Calculated properties

| Formula | Space group | Theory | Remark | Mixing enthalpy with respect to P6̄m2 SrAuSb and P6̄m2 CaAuSb [meV/atom] |
|---|---|---|---|---|
| monoclinic SrCaAu₂Sb₂ | Cm | SOGGA11 | doubtful: the cell and its end members may not have kept one structure | 6.266 |